MnFeSi₄ (P4/mmm), Pb_Si center (next to 4 Mn and 1 Si), site fraction 1/36 by DFT-PBEsol => substitution energy 3.21 eV
ZrCoGe(001) surface (Pnma), film thickness 10.7 Å by DFT (LDA) => density of states within about 0.2 eV of the Fermi level 0.943 states/eV per atom
NbVO₅ (P1̄) by HLE17 => calculated band gap 1.64 eV
V5Ga2Si (I4/mcm) by optPBE-vdW => density of states within about 0.4 eV of the Fermi level 0.631 states/eV per atom
LiZrRhPb(110) surface (F4̄3m), film thickness 11.5 Å by HISS+SOC => electron affinity 3.01 eV
stannite Cu₂CdSnS₄, Ti_Cd center, site fraction 1/4 by PBEsol+SOC (remark: doubtful) => net spin moment of the cell 0.286 μB, largest spin moment on one atom 0.142 μB, largest orbital moment on one atom, in size 0.000 μB
BiSb₅SeTe₈ (P1), neutral Vac_Te center (site 8 of 8), 30-atom host supercell, chemical potentials taken from the elemental phases by r²SCAN+D3(BJ) => formation energy 1.77 eV
MgTi₄Rh₅(110) surface (P4/mmm), film thickness 6.6 Å by optB88-vdW (remark: doubtful: it includes the strain energy of another functional's geometry) => surface energy 1.85 J/m2